First-principles data

Hg3SeTe2 (space group #156), -1.2% [0001] uniaxial strain
functional: LDA
volume per atom: 32 Å³ per atom

rutile (titanium(IV) oxide), -3% (110) biaxial strain
functional: GW (G0W0@PBE)
computed bandgap energy: 3.4 eV
experimental value: unstrained TiO2 (rutile, P42/mnm): band gap = 3.0 eV (direct)